Formula; Space group; Theory; Volume [Å³/atom]
MoHfZrN3; I4mm; DFT (PBEsol); 11.1
C6H8FNSe2; P41; r²SCAN+D3(BJ)-ATM; 10.5